First-principles data

| crystal | space group | system | method | remark | result |
|---|---|---|---|---|---|
| the reaction AlH(CH3)2* → AlH(CH3)* + CH3* on Al/Ir-terminated IrAl(110) precovered with 2.9 PF3 per nm² | - | 1.02 nm² cell | RPBE//rev-vdW-DF2 | the layer rearranges into a higher form than its reference, and a lower one may exist | TS energy vs. gas-phase reactant -1.00 eV |
| gas-phase dissociative electron attachment e⁻ + Cu(nacnac)(OH2) → Cu(OH2)⁻ (as loosely held pieces) + nacnac | - | nacnac: N,N'-dimethyl-2,4-pentanediiminato | PBE0-D3(BJ)//ωB97X-D3(BJ) | not checked against measurements | 0 K thermochemical limit for the reaction 2.17 eV |
| Si0.5Ge0.5(100)-(2×1), with one F on each dimer atom | - | etch step (*Ge)GeF3 + F(g) → *Ge• + GeF4(g) (F• breaking the last Ge-Ge back bond; once the site has reacted with 2 F2), 1.22 nm² cell | rev-vdW-DF2//r²SCAN+rVV10 | not checked against measurements; one random arrangement of the alloy; other bonds change too | ΔE_rxn (separated reactants → separated products) -3.00 eV; reaction energy with products still adsorbed, relative to the separated reactants -3.44 eV; energy to desorb the gaseous product 0.44 eV |
| H-covered InN(0001) | - | reaction AlCH3(g) + H* → AlH(CH3)* (insertion in a surface bond) at a surface In atom, H on three top atoms in four, 1.30 nm² cell | RPBE//r²SCAN+rVV10 | not checked against measurements; a carrier lies partly on the slab's underside | activation energy with respect to the adsorbed reactant 0.43 eV; transition-state energy relative to the separated reactants -1.09 eV; activation energy for the back reaction 0.65 eV |
| GaN(10-10), with one F on each top Ga and one H on each top N | - | surface Ga atom (bonded to 3 N, and to Cl of the adsorbate; 1.6 Å below the adsorbate-free surface's top heavy atom) beside reacted HfCl4 (turned into Cl4FHf (with F from the slab, on F and Ga)), θ = 1.01 nm⁻² | HSE06 ΔSCF on r²SCAN+rVV10 geometries | its lab check passed, but had no case like this; other products may be lower | Ga 2p3/2 binding energy shift relative to the substrate peak 0.47 eV |
| reactant complex of the gas-phase ligand exchange Ti(CH3)Cl3 + Al(N(CH3)2)3 → Ti(N(CH3)2)Cl3 + Al(N(CH3)2)2(CH3) | - | multiplicity: singlet | ωB97X-D3(BJ) | - | Ti-C bond length (bond that breaks during the reaction) 2.02 angstrom; Mayer bond index of the Ti-C bond that the reaction cleaves 1.25; Al-N bond length (bond that breaks during the reaction) 1.96 angstrom; Mayer bond index of the Al-N bond that the reaction cleaves 0.57; d(Ti–N) for the bond formed by the reaction 2.05 angstrom; Mayer bond order of the Ti–N bond formed in the reaction 0.70 |
| regular Hf-O bond in the near-interface region of HfO2 on the (001) surface of Si | - | 1.7 Å into the amorphous HfO2 from interface 1, the upper (001) face of Si against HfO2, total charge 0, reaction: Hf-O + NH3 → Hf-NH2 + H-O | r²SCAN+rVV10 + transition-state theory with a kT/h prefactor | one path at one site in one model; the bonds that change differ from those named; not checked against measurements | base-10 logarithm of the zero-point-corrected forward rate in s⁻¹ at 125 °C -5.4; base-10 logarithm of the zero-point-corrected forward rate in s⁻¹ at 400 °C 2.3; log10 of the backward rate constant in s⁻¹, including ZPE correction, at 125 °C 7.1; log10 of the backward rate constant in s⁻¹, including ZPE correction, at 400 °C 9.7 |
| amorphous mixed oxide of indium, gallium and zinc in the atomic proportions 3:1:1 | - | O atom (bonded to 4 In; 3.02 Å from the defect) at an O vacancy (charge +2; the missing O was bonded to 1 In, 1 Ga and 1 Zn; nearest metals In at 2.1 Å, Ga at 2.1 Å, Zn at 2.4 Å, In at 3.2 Å and Ga at 3.3 Å) | LAK on r²SCAN geometries | such values missed their lab check; a learned potential made the glass | ¹⁷O quadrupole coupling C_Q (eQV_zz/h) 2.98 MHz |
| GaP | #216 | Si_Ga substitutional defect in the Ga core of a 60° full dislocation, Burgers vector 1/2⟨110⟩, line along ⟨110⟩, glide plane (111), core structure: glide set, with a 5/7 ring and a single period, one defect per 15.4 Å of line | DFT-r2SCAN | this method missed its lab check in Si; includes the potential of a charged line, which depends on the cell | dislocation binding energy for a Fermi level 0.22 eV above the valence band maximum, positive if attractive 0.40 eV; dislocation binding energy for a Fermi level 1.11 eV above the valence band maximum, positive if attractive 1.23 eV |
| α-Al2O3 (0001) (hydroxylated, bridging OH: 15.3 nm⁻²) | - | C atom (in C2H5Al; bonded to 2 H, C and Al) of the adsorbed product of the step O-H* + O-AlEt2* → (O)2AlEt* + C2H6 (earlier: AlEt3 monomer binds at O-H and loses Et as C2H6), θ = 0.73 nm⁻² | r²SCAN+rVV10 | the product may have lower forms | vertical offset Δz from the highest non-H atom of the pre-adsorption surface 2.6 angstrom |
| reaction of IrF5I with HI to form IrF4I2 and HF in the gas phase | - | - | ωB97X-D3(BJ) | - | transition-state entropy at 298 K and 1 bar (relative to the separated reactants, quartet path, step 2 of 2) -126.6 J/(mol K); zero-point contribution to the transition-state enthalpy (relative to the separated reactants, quartet path, step 2 of 2) 11.4 kJ/mol |
| a regular Si-N bond near the interface of nitrided SiO2 on the polar faces of 4H-SiC | - | 0.3 Å into the amorphous SiO2 from interface 1, the Si face, (0001), of 4H-SiC against nitrided SiO2, total charge 0, reaction: among the atoms of Si-N + HCl, a step that breaks Si-C and Cl-H and forms Si-Cl, Si-C and N-H | HSE06 + transition-state theory with a kT/h prefactor | one path at one site in one model; a more direct path may be much lower; more than one step, with one saddle converged; not checked against measurements | log10 of the backward rate constant in s⁻¹, including ZPE correction, at 125 °C -8.4; log10 of the backward rate constant in s⁻¹, including ZPE correction, at 400 °C 0.6 |
| interstitial O in amorphous In2O3 | - | charge -1, with O bonded to In at 2.15 Å, In at 2.23 Å, In at 2.47 Å | DFT-r2SCAN | a learned potential made the glass | q_Bader of that O -0.90 e |
| reaction of BBrF2 with HF to form BF3 and HBr in the gas phase | - | - | ωB97M-V//ωB97X-D3(BJ) | - | Eckart-barrier tunneling enhancement factor at the highest saddle point at 100 °C 1.7; Eckart-barrier tunneling enhancement factor at the highest saddle point at 200 °C 1.4; Eckart-barrier tunneling enhancement factor at the highest saddle point at 300 °C 1.3; Eckart-barrier tunneling enhancement factor at the highest saddle point at 400 °C 1.2 |
| low quartz (SiO2) | - | pair made of substitutional Zr on the Si site and substitutional S on the O site, spin-polarized, total moment 0 μB at charge state +2 and 1 μB at charge state +1, not the lowest-energy structure but a metastable one at charge state +1 | DD-r²SCAN | it has rearranged away from the named sites | ΔQ (+2/+1) 12.62 amu^½ Å; maximum displacement of any atom between the q = +2 and q = +1 geometries 1.11 angstrom |
| MgO | Fm-3m | Nb on Mg's site, charge +3 | r²SCAN + T-matrix | not checked against measurements; the defect's scattering is probably a little low; a charged defect's resonance can depend on the cell's size | ν_res, lowest resonant scattering frequency of phonons, sharp or broad, from phase shifts 5.2 THz |